RuCoGa2 [Fm-3m], neutral vacancy on the Ga sublattice, supercell size: 32 atoms, reference: pure elements; DFT-PBEsol (remark: doubtful); formation energy 3.03 eV